Compound	Symmetry	Functional	Result
Sc4AlN5	C2/m	DFT-PBE	theoretical bandgap 0.2 eV
Ni3Si	Pm-3m, cubic	DFT-PBEsol	V/N 10 Å³/atom